First-principles data

compound, symmetry, system, theory, result
AlPdRhZr, "I-4m2, tetragonal", -, PBEsol, volume per atom 16 A^3/atom
Zn3Cd2SSe4, "C2, monoclinic", "neutral selenium-on-sulfur antisite, 40-atom cell", DD-PBE0, calculated widest band gap in the vicinity of the Fermi level 2.114 eV; calculated E_gap (HOMO-LUMO) 2.114 eV